Calculations on the Ti-Nb-Pd compound Ti$_3$Nb$_2$Pd (P4/mmm) with optB86b-vdW yield a DOS near E$_F$ (about ±0.4 eV) of 1.244 states/eV per atom.

Calculations on Mo4ZrN4 (I4/m) with hybrid DFT (HSE06) yield a DOS near E$_F$ (about ±0.2 eV) of 0.339 states/eV per atom.